First-principles data

LiEu4B3N6 (Im-3m); r²SCAN; zz component of the Li electric-field-gradient tensor in its principal axis system: 0.00 ×10²¹ V/m²; zz component of the Eu electric-field-gradient tensor in its principal axis system: -18.1 ×10²¹ V/m²; quadrupole asymmetry parameter for europium: 0.00; absolute value of the nuclear quadrupole coupling constant of europium: 394 MHz; highest zero-field quadrupole resonance frequency of the Eu nuclei: 118 MHz; zz component of the B electric-field-gradient tensor in its principal axis system: -3.39 ×10²¹ V/m²
Pt₂Bi₃Te (P2₁, #4); r2SCAN+rVV10; average partial charge on platinum by Bader partitioning: -0.75 e; average partial charge on bismuth by Bader partitioning: 0.48 e; average partial charge on tellurium by Bader partitioning: 0.04 e